Simulation summary

formula  system  theory  remark  result
thermal ALD recipe for IrSi (pulse order: IrCl₃, SiHCl₃, H₂) on IrSi(011) with Si surface termination (b < a < c cell)  doses: 10 Pa for 2 s then 100 Pa for 10 s then 100 Pa for 10 s, with 5 s purges  a mean-field microkinetic model on rev-vdW-DF2 (worse than guessing on published processes)  this model missed its lab check; growth from the precursor alone may be false; some by-products' volatility is assumed; saturation is unsure, as dense layers rebuild the surface; unlimited, CVD-like growth from an endless supply of gas, off the film's composition; growth may be false, as a reactant would probably just condense  net Ir loading per cycle at T = 200 °C 5.9 atoms/nm²; net Si loading per cycle at T = 200 °C 0.56 atoms/nm²; net Ir loading per cycle at T = 300 °C 160 atoms/nm²; net Si loading per cycle at T = 300 °C 3.2 atoms/nm²; net Ir loading per cycle at T = 400 °C 4200 atoms/nm²; net Si loading per cycle at T = 400 °C 4.0 atoms/nm²
Ru(0001) with one hcp-bound O atom per four top-layer Ru atoms (2×2 periodicity)  Cl atom (in BCl2; bonded to B, and to Ru of the surface) of reacted BCl3 (split into BCl2 (on O and Ru) and Cl (on Ru)), θ = 0.99 nm⁻²  PBEsol ΔSCF on r2SCAN+rVV10 geometries  not checked against measurements; other products may be lower  Cl 2p3/2 XPS chemical shift referenced to Cl bonded to B in the free BCl₃ molecule after addition of the adsorbate-free surface's work function -2.05 eV
Hf₀.₅Zr₀.₅O₂ (polar orthorhombic Pca2₁) doped with Bi on 12.5% of the cation sublattice and charge-balanced by vacancies on 3.12% of O sites  fully relaxed Hf₁₄Zr₁₄Bi₄O₆₂ supercell, one special quasi-random structure  r2SCAN+rVV10  -  effective coordination number of Bi 5.6; mean bond length around Bi 2.288 Å; effective coordination number of Hf 6.5; mean bond length around Hf 2.126 Å; effective coordination number of Zr 6.3; mean bond length around Zr 2.133 Å
BuSH adsorbed on β-Si3N4(0001) with 6.0 F and 6.0 NH per nm²  coverage 0.67 per nm², intact  HSE06-D3//r2SCAN+rVV10  not checked against measurements  adsorption energy, defined as E(adsorbate/surface) − E(surface) − E(free adsorbate) -0.59 eV
freestanding ZrO₂ membrane with (110) faces and 6 cation layers, derived from the monoclinic P21/c polymorph  before adsorption  r2SCAN+rVV10  not checked against measurements  surface stress along the 5.29 Å cell edge (tensile positive) -2.62 N/m; tension-positive surface stress at right angles to the cell's 5.29 Å side 1.76 N/m; shear surface stress along the 5.29 Å cell edge (absolute value) 0.12 N/m
CHCC on Mo(110)  -  rev-vdW-DF2  -  sum of net atomic Bader charges over the adsorbate -1.76 e; Δφ on adsorption at 1.12 nm² per adsorbate -0.09 eV; highest adsorbate normal-mode frequency (harmonic approximation) 2984 cm⁻¹
CO adsorbate on the clean (110) face of rutile-structured SnO₂  associative (non-dissociative) adsorption at 0.78 nm⁻²  RPBE-D3//r2SCAN+rVV10  electrons probably enter the slab's conduction band, so it's sensitive to the cell and method; a lower structure may have been missed; depends on the slab's thickness; a bond of the surface opens  adsorption energy, defined as E(adsorbate/surface) − E(surface) − E(free adsorbate) -0.85 eV
dissociation of adsorbed SiClI₃ into adsorbed SiI₃ and Cl on the Ni/Si-terminated NiSi(111) surface  -  optB88-vdW//rev-vdW-DF2  not checked against measurements  ΔEr (each adsorbed species calculated separately) -1.71 eV
the Si-terminated fluorite CoSi2(111) / 8.2 H atoms per nm² / Si-terminated fluorite CoSi2(111) junction  listed from the bottom up, close-packed rows parallel, the two leads aligned  LAK + Landauer transport  the same calculation in r2SCAN missed its lab check on sharp joins of pure metals; an idealized interface  RA 2.69 fΩ m²; average electron reflection coefficient 68.8 %; Landauer conductance per unit area 0.2561 ×10¹⁵ S/m²
N occupying the oxygen site in amorphous 2:2:1 In-Ga-Zn oxide  original O-site coordination: Ga, Zn and In at 1.83, 1.99 and 2.18 Å, respectively  r²SCAN  a learned potential made the glass; not checked against measurements, and a related check on crystals missed; the RPA puts such levels lower in energy; one site in one model  Ec − ε(+1/−1) 0.62 eV
gaseous Ir(NH3)  name: ammineiridium  ωB97X-D3(BJ)  -  Ir-N internuclear distance 2.007 Å
amorphous InGaZnO4 of low density (4.75 g/cm³)  In atom (neighbours O at 2.07, 2.08, 2.10, 2.17 and 2.24 Å; nearest metal Ga at 2.92 Å; 2.35 Å from the defect) at an O vacancy (charge +1; the missing O was bonded to 3 In; nearest metals In at 2.0 Å, In at 2.2 Å, In at 2.3 Å, Ga at 3.3 Å and Ga at 3.7 Å)  LAK on r2SCAN geometries  not checked against measurements; a learned potential made the glass; the isotropic part lacks core polarization; this form is never the stable one in HSE06  ¹¹⁵In hyperfine tensor average (Axx + Ayy + Azz)/3 213 MHz; principal hyperfine parameter Aii of ¹¹⁵In (smallest in magnitude) 204 MHz; A_mid(¹¹⁵In) (hyperfine principal value of intermediate magnitude) 205 MHz; ¹¹⁵In hyperfine interaction along the principal axis of strongest coupling 230 MHz
low-cristobalite SiO₂(101) with 4.9 single silanol groups per square nanometre  reaction O-SiMe3* + ZnEt2 → O-ZnEt* + SiMe3Et (inhibitor's displacement; following O-H* + SiMe3(NMe2) → O-SiMe3* + HNMe2; the grafted Si is bonded to one O of the surface), 1.63 nm² surface cell  r2SCAN+rVV10  -  zero-point vibrational energy (ZPVE) correction to the barrier height, measured from the adsorbed state -0.03 eV; ZPE correction to the apparent activation barrier, measured from the separated reactants -0.03 eV; ΔE_ZPE of adsorption, prior to reaction 0.00 eV; ΔZPE of reaction (separated reactants → separated products) 0.00 eV
amorphous TiO₂ surface bearing 4.1 OH groups per nm²  tricarbonyl(trimethylenemethane)ruthenium adsorbed on a full inhibitor layer of (dimethylamino)trimethylsilane (bound by SiMe3(NMe2) + H* → SiC3H9* + C2H7N; 3.4 per nm²), less one molecule per cell,, 1.46 nm² supercell  r2SCAN+rVV10  one patch of a glass that a learned potential made  shortest ruthenium–hydrogen distance, from the molecule to the surface 2.89 Å; z-position of the precursor Ru relative to the top heavy atom of the undisturbed layer 0.5 Å; total Bader charge of the adsorbed molecule 0.01 e
(Al, Ta) co-doped monoclinic Hf₀.₅Zr₀.₅O₂ (P21/c) with 6.25% Al and 6.25% Ta on the cation sites  in-plane lattice fixed to the polar phase's (001) plane at +2% biaxial strain, most stable orientation of this phase, one Hf₁₄Zr₁₄Al₂Ta₂O₆₄ special quasirandom structure  r²SCAN  not checked against measurements  pseudocubic short-axis length 5.104 Å; intermediate pseudocubic lattice parameter 5.110 Å; pseudocubic long-axis length 5.379 Å
Ir(111)/bcc Ta(110) CSL heterointerface containing Al  areal solute density 1/0.77 nm⁻², commensurate 6:5 surface cells, θ = 19.5°, ε(Ta) = 0.8%, -1.3%  RPBE  the same calculation in r2SCAN missed its lab check; an idealized interface, with no sites tried inside the Ta; the conductor would break within itself first  Δ(2γ_int) per solute atom in the Rice-Wang model, solute on the Ir fracture surface (negative = embrittling) -0.27 eV